First-principles data

DFT (PBEsol) run on Ir2Rh (I4/mmm), (100) facet, t_film = 4.0 Å finished: surface formation energy = 3.15 J/m²
HSE06 hybrid DFT run on YPtZnAl2 (I4mm), (100) facet, t_film = 6.1 Å (remark: doubtful: it includes the strain energy of another functional's geometry) finished: surface formation energy = 1.47 J/m²
r2SCAN meta-GGA run on Ge3Si2C (P3m1), (11-20) facet, t_film = 9.2 Å finished: surface formation energy = 0.58 J/m²
PET-OMat-S (machine-learned potential) run on HfTiMoNi (P4mm), (110) facet, t_film = 6.7 Å finished: surface formation energy = 1.98 J/m²